Compound, Symmetry, System, Functional, Remark, Result
HfTiTa2Nb2C6, P3m1, "m/n superlattice, m = 1, n = 1", PET-OMat-S (machine-learned potential), -, shear modulus (Hill average) 178.8 GPa; Young's modulus (Hill average) 440.8 GPa; elastic constant C11 506.0 GPa; elastic constant C12 149.2 GPa; elastic constant C13 172.1 GPa; elastic constant C33 473.1 GPa
CdZnSeTe, P3m1, -, PBE, doubtful: it includes the strain energy of another functional's geometry, energy of formation -0.6 eV/atom
NiPtAg2Cu4, P4/mmm, 1 + 1 superlattice, SevenNet-0 (machine-learned potential), -, elastic constant C11 209.6 GPa; elastic constant C12 55.47 GPa; elastic constant C13 133.4 GPa; elastic constant C33 195.6 GPa; elastic constant C44 50.85 GPa
B1 AlAs, -, -, SCAN, -, density of states within about 0.4 eV of the Fermi level 0.355 states/eV per atom